Sn4TeSe3 [Pm-3m] was studied in HSE03 (remark: doubtful: it includes the strain energy of another functional's geometry), where its alloy formation enthalpy from the Fm-3m parent compounds SnTe and SnSe equals 13.85 meV per atom.